Calculated properties

When interstitial argon in hexagonal GaN is calculated with DD-RSH-CAM, the shortest Ar–Ga separation, defect charge +2 is 2.31 Å, the shortest Ar–N separation, defect charge +1 is 2.12 Å and the shortest Ar–Ga separation, defect charge 0 is 2.14 Å.